formula & space group & case & functional & remark & result \\
\hline
Hf2Ga3 & Cmcm & - & PET-OMat-S (machine-learned potential) & - & heat of formation -0.37 eV atom⁻¹ \\
Mg3CdPbO6 & R3m & - & PBEsol & - & average volume per atom 13.7 Å³/atom \\
ScAg2SbS4 & P2/m & - & PET-MAD-S 1.6+D3(BJ) (machine-learned potential) & - & isotropic shear modulus μ (Hill approximation) 20.14 GPa; Hill-averaged Young's modulus 55.28 GPa; polycrystalline Poisson's ratio ν (Hill average) 0.373; polycrystalline P-wave velocity 4.325 km s⁻¹; transverse sound velocity vt of the polycrystalline aggregate 1.949 km s⁻¹; Debye temperature (elastic) 241.1 K \\
BaSrIrMg & R3m & ε_biax = +2.4% in the (0001) plane, all other strains zero & r2SCAN & doubtful & average electron speed at the Fermi level 3.729 10⁵ m/s \\
CoAuAgIn & I-4m2 & 6 GPa & PBEsol & - & lattice parameter a 4.500 angstrom; lattice parameter c 6.085 angstrom; density ρ 12.90 g/cc; ⟨dNN⟩ 2.716 angstrom; shortest In–neighbor distance in the first coordination shell 2.716 angstrom; maximum first-shell bond length around indium 3.182 angstrom \\
Nb3Mo13 & Amm2 & - & N12 & - & density of electronic states g(E) within roughly 0.4 eV on either side of the Fermi level 0.584 states/eV per atom \\
CuCdHgGaSe4 & I-4 & - & r2SCAN & - & average volume per atom 25.4 Å³/atom \\
C4H4I2ZnN2 & Imma & 6 GPa & TASK & - & mh* (harmonic average over directions) 0.466 mₑ \\
Al7PAs6 & R3m & - & HSE03 & - & computed band gap 1.90 eV \\
Ce2Se2BrCl & P-4m2 & under uniaxial strain of +1% in the [001] direction & OFR2 & - & average volume per atom 24.8 Å³/atom \\
Cs2SnBrCl3I2 & Cm & - & PET-OMat-S (machine-learned potential) & - & maximum zone-centre vibrational frequency of the computational cell 262.9 cm⁻¹; configurational energy (Fmm2 ordering taken as zero) 1.799 meV per atom \\
AuPbSeF & P4/nmm & - & PET-MAD-S 1.6 (machine-learned potential) & without LO-TO splitting & highest optical phonon frequency at Γ 245 cm⁻¹ \\
C4H9Cl2F3O3PSeSb & P2_1/c & - & MS-PBEl & doubtful: it includes the strain energy of another functional's geometry & heat of formation -0.55 eV atom⁻¹ \\
Mg2Cd5Te7 & R3m & +2.25% biaxial strain in the (0001) plane & HSE12s & - & computed smallest direct gap 1.702 eV \\
RhPt5Ni4 & P4/mmm & - & PBEsol & - & heat of formation -0.07 eV atom⁻¹ \\
Ti3S4Te2 & P3m1 & - & PBEsol+DMFT & - & long-time d-shell moment in the paramagnet (maximum over sites) 0.092 μ_B; maximum equal-time d-shell moment 1.518 μ_B; ratio of the quasiparticle effective mass to the band mass 1.093 \\